[r²SCAN+rVV10] Pb₄SSe₂Te (P4/mmm), (110) surface, t_film = 9.2 Å: electron affinity = 3.7 eV
[HSEsol+SOC] GaLa₃Si (P2₁/m), (010) surface, t_film = 9.7 Å: work function = 3.2 eV
[r2SCAN] rutile germanium oxide (P4₂/mnm), Rh dopant on a Ge site, substitution level 1/8: net spin moment of the cell = 1 μB
[PET-MAD-S 1.6 (machine-learned potential)] Mo₆Ta₅Hf (Immm): formation energy = -0.2 eV per atom
[PBEsol] Cr₅Te₄Se₄ (C2/m), Br dopant on a Te site, substitution level 1/8: density of states within about 0.4 eV of the Fermi level = 0.391 states/eV per atom, spin polarisation near the Fermi level = 76.46 %, net spin moment of the cell = 29.07 μB, largest spin moment on one atom = 3.005 μB
[r²SCAN+SOC] AlAu (P6₃/mcm), (0001) surface, t_film = 9.5 Å: density of states within about 0.2 eV of the Fermi level = 0.302 states/eV per atom
[HSE06] Y₄Ba₃O₉ (R3), Au dopant on an Y site (site 4 of 4), 6.25% Au doping: calculated gap between filled and empty levels = 2.323 eV, net spin moment of the cell = 2 μB, largest spin moment on one atom = 0.910 μB
[HSE06] AlIn₆PSb₆ (P1), Cd dopant on an In site (site 3 of 3), substitution level 1/12 (remark: doubtful: the cell isn't fully relaxed): calculated widest gap near the Fermi level = 0.591 eV, calculated gap between filled and empty levels = 0.000 eV
[r²SCAN+D3(BJ)] MoWZr₂S₈ (Pm), Hf dopant on a Zr site (site 2 of 2), substitution level 1/8: lattice constant a = 5.892 Å, lattice constant b = 3.326 Å, lattice constant c = 12.30 Å, mean distance from the doped site to its 6 nearest neighbours = 2.531 Å, change in volume per atom = -0.064 %
[HSE06] MnSr₃N₃ (P6₃/m), S dopant on a N site, substitution level 1/12 (remark: doubtful: the run may have ended in a false, metastable or unconverged electronic or spin state): density of states within about 0.4 eV of the Fermi level = 0.137 states/eV per atom, spin polarisation near the Fermi level = 88.97 %
[PBEsol] Al₃AuLa₃ (C2/m), neutral Au-on-Al antisite (next to 2 Al), 42-atom supercell, elemental reference states: formation energy = -0.6 eV
[HSE06] Hf3Pt2PdZnIn2, (010) film, about 13 Å thick ({10-10} on the underlying hexagonal axes), with Cd for the outermost In: density of states within about 0.2 eV of the Fermi level = 0.566 states/eV per atom
[HSE06] Mg2CdZnTe4 (Pmm2): calculated widest gap near the Fermi level = 2.362 eV, calculated gap between filled and empty levels = 2.362 eV
[PBEsol+SOC] wurtzite-stannite Cu₂MgSiS₄, Mo dopant on a Mg site, substitution level 1/4: net spin moment of the cell = 1.994 μB, largest spin moment on one atom = 1.382 μB, largest orbital moment on one atom, in size = 0.008 μB
[LDA] PdZr₂Si₂ (Immm), (100) surface, t_film = 7.6 Å: work function = 3.8 eV
[PBEsol] Bi₂AuY, (101)-cut slab, ~8 Å slab cut parallel to {112} of the tetragonal parent structure, with Sb occupying the outermost Bi sites: mean distance to the nearest neighbour = 2.939 Å, height between the outermost atoms = 7.189 Å, distance from a replaced site to the nearest atom of the rest of the film = 2.738 Å
[r2SCAN] L12 Cu₃Au (Pm-3m), Mn dopant on a Cu site, substitution level 1/24: lattice constant a = 3.747 Å, mean distance from the doped site to its 12 nearest neighbours = 2.675 Å, change in volume per atom = 0.840 %
[HSE06] AlGaPt₂Zr₂ (P-6m2), Ge dopant on a Ga site, substitution level 1/6: substitution energy = 0.0 eV
[r²SCAN+SOC] SrBa (P6₃/mmc), neutral N interstitial, cell size N_atoms = 36: density of states within about 0.4 eV of the Fermi level = 1.409 states/eV per atom
[r²SCAN+SOC] Sc5SbSe5 (C2/m), (100) surface, 5.8 Å film (remark: doubtful: it includes the strain energy of another functional's geometry): surface energy = 1.4 J/m²
[r2SCAN] SnAu₂Ba₂ (Immm), (100) surface, t_film = 9.5 Å: work function = 2.7 eV
[r2SCAN] Bi₃Mg₄Cs (P4/mmm): lattice constant a = 4.834 Å, lattice constant c = 11.62 Å
[r2SCAN] InNi₂Sc₂ (P4/mbm), (100) surface, t_film = 7.1 Å: mean distance to the nearest neighbour = 2.565 Å, distance between the film's outermost nuclei = 5.659 Å, shortest distance between two atoms = 2.507 Å
[HSE06] AlGa₅P₅As (P1), N dopant on a P site (site 4 of 5), substitution level 1/10: calculated widest gap near the Fermi level = 0.562 eV, calculated gap between filled and empty levels = 0.562 eV